Task: estimate the r2SCAN meta-GGA result for Be4 C3 Zr1 (space group R-3m, #166).
Answer: shear modulus 208 GPa and Young's modulus 470 GPa